First-principles data

BEEF-vdW gives Hf₁₀MoWCu₄ (Cmmm) (remark: doubtful: it includes the strain energy of another functional's geometry) an energy of mixing from Hf5MoCu2 and Hf5WCu2 in the I4/mmm structure of 4.336 meV/atom.